First-principles data

1. tetragonal Ti3RhH (P42/mmc): r²SCAN+rVV10 (remark: the magnetic order is undecided) magnetic moment 0.05 μB per atom
2. trigonal LiMgGa (P3m1): r2SCAN density 3.19 g/cm³, energy above competing phases 64 meV/atom, cohesive energy 2.24 eV/atom, states at Fermi level 0.24 per eV per atom
3. Ca3SnF4 (P4/mmm): r²SCAN+rVV10 least plasma energy over polarisations 0.06 eV, share of sunlight that a flat surface absorbs 46 %, plasmonic quality −ε1/ε2 at 633 nm 1.05, reflectance at 633 nm 64 %
4. tetragonal TcIr3PtBe3 (I4/mmm): r2SCAN largest atomic moment 0.76 μB, magnetisation 0.00 T, size of the spin polarisation at Fermi level 0.0 %, lead of parallel spins over the best other order -14 meV per magnetic atom